Simulation summary

According to r²SCAN + one-dimensional multiphonon theory with HSE06 coupling, a Lu atom occupying a Hf lattice site adjacent to an In atom occupying a Hf lattice site in baddeleyite-type HfO2 (total magnetization (μB): 1 for q = -1, 0 for q = -2, metastable minimum for q = -1) (remark: one charge is never the lowest (negative U); the pair isn't bound at some charges; depends on the cell's size; the host also self-traps holes; from an extrapolated curve; near or past the s-wave limit, so it only shows fast capture; such values missed their lab check badly, and real capture can be far faster) has a σp(T = 300 K) for direct multiphonon capture of a hole at a defect of charge -2 of 4.6e-13 cm².
At the DD-r²SCAN + one-dimensional multiphonon theory with HSE06 coupling level, Ca on Al's site next to a vacancy of Al in wurtzite AlN (P63mc) (net spin 2 μB at charge -2 and 1 μB at charge -3, in a metastable form at charge -2) (remark: the pair isn't bound at some charges; the carrier changes its orbital on the way; from an extrapolated curve; other routes probably dominate; such values missed their lab check badly, and real capture can be far faster) shows a σp(T = 300 K) for direct multiphonon capture of a hole at a defect of charge -3 of 3.6e-24 cm².